Calculated properties

Hf₃ZrCN₃ [Pm3̄m] / DFT-LDA (remark: doubtful: it includes the strain energy of another functional's geometry) / formation energy -1.92 eV/atom
NaLi2AgI4 [I-42m], -4.5% uniaxial strain along [110] / DFT (PBEsol) / energy relative to the unstrained cell 2.091 meV/atom / uniaxial stress, positive in tension -0.438 GPa
zirconium(IV) silicate [I4̄m2] / r2SCAN meta-GGA / calculated smallest direct gap 3.840 eV
Re4S4Te3Se [R3m], -0.5% biaxial strain in the (0001) plane / r2SCAN meta-GGA (remark: doubtful: the gap is so narrow that the bands may be crossed or inverted) / calculated smallest direct gap 0.658 eV
IrNiCu [I4mm], under 2.5 GPa pressure / r2SCAN meta-GGA / lowest optical phonon at the zone centre (negative if imaginary) 143.2 cm⁻¹
YGaAl₂N₄ [Cm], in the ScGaAl₂N₄ lattice / TASK / calculated smallest direct gap 4.454 eV
ordered GaAs₀.₅Sb₀.₅ [P4/nmm], in the In₂AsSb lattice / HSE06 hybrid DFT / calculated band gap 0.00 eV [experiment: unstrained GaAs0.5Sb0.5 (alloy, F-43m): band gap 0.81 eV]
BaPbLu₄O₈ [Amm2], (001) in-plane biaxial strain of +1.5% / DD-PBE0+SOC / calculated smallest direct gap 4.455 eV
HgGaBr₄ [P1̄], in the HgGaCl₄ lattice / RS-DDH / calculated smallest direct gap 3.789 eV
Co2VSi3 [P-4m2] / r2SCAN+rVV10 / density of states within about 0.4 eV of the Fermi level 0.430 states/eV per atom
BeZnS₂ [P4̄m2], (001) in-plane biaxial strain of -1.5% / PET-OMat-S (machine-learned potential) / volume 16.9 Å³/atom
Hf₄N [Cmmm] / r2SCAN+rVV10 / volume 18.4 Å³/atom